crystal & space group & case & theory & result \\
\hline
HgMg2O3 & R-3m, #166 & - & DFT-r2SCAN & density 6.98 g/cc; E_hull (compound itself excluded from the hull) 23 meV atom⁻¹; atomization energy per atom 4.16 eV atom⁻¹ \\
Cu5GaO3S & Pc & no spin & r2SCAN+rVV10 & density 6.21 g/cc; atomization energy per atom 4.30 eV atom⁻¹ \\
La2Rh3C2 & P1 & no spin & DFT-r2SCAN & density 8.52 g/cc; atomization energy per atom 6.15 eV atom⁻¹; density of states at the Fermi energy 0.316 per eV per atom \\
Nb6Li5O18 & P1, #1 & - & DFT-r2SCAN & density 4.57 g/cc; E_hull (compound itself excluded from the hull) 54 meV atom⁻¹; atomization energy per atom 6.08 eV atom⁻¹ \\
Fr2NiFeO4 & R-3 & - & r2SCAN+U & density 6.85 g/cc; E_hull (compound itself excluded from the hull) 41 meV atom⁻¹ \\
Ru2Au3O6 & C2/m, #12 & - & DFT-r2SCAN & density 10.12 g/cc; atomization energy per atom 4.29 eV atom⁻¹; density of states at the Fermi energy 0.508 per eV per atom \\
RuNpMgO6 & P-1, #2 & - & DFT-r2SCAN & density 7.24 g/cc; E_hull (compound itself excluded from the hull) 13 meV atom⁻¹; atomization energy per atom 5.68 eV atom⁻¹; density of states at the Fermi energy 0.12 per eV per atom \\
Rh2La3Sb3 & R-3m, #166 & - & DFT-r2SCAN & density 7.42 g/cc; E_hull (compound itself excluded from the hull) 37 meV atom⁻¹; atomization energy per atom 4.96 eV atom⁻¹; density of states at the Fermi energy 0.89 per eV per atom \\
CuAsF5 & P21, #4 & - & r2SCAN+rVV10 & density 4.12 g/cc; E_hull (compound itself excluded from the hull) 23 meV atom⁻¹; atomization energy per atom 3.74 eV atom⁻¹ \\
Bi2Cd2NaK3O & Immm, #71 & - & DFT-r2SCAN & density 5.17 g/cc; E_hull (compound itself excluded from the hull) 48 meV atom⁻¹; atomization energy per atom 2.14 eV atom⁻¹; density of states at the Fermi energy 0.06 per eV per atom \\
Sn2TiAs4 & P3m1, #156 & - & r2SCAN+rVV10 & density 6.39 g/cc; E_hull (compound itself excluded from the hull) 68 meV atom⁻¹; atomization energy per atom 3.74 eV atom⁻¹; density of states at the Fermi energy 0.37 per eV per atom \\
Sn2Pb2RbCs3 & P23, #195 & - & r2SCAN+rVV10 & density 4.97 g/cc; E_hull (compound itself excluded from the hull) 19 meV atom⁻¹; atomization energy per atom 2.43 eV atom⁻¹ \\